Computed values

AlGaN2(000-1) contacted by Pt2Sn3; r²SCAN with HSE06 band edges (remark: this method failed its lab check); Φ_Bn 2.34 eV; Φ_Bp 1.84 eV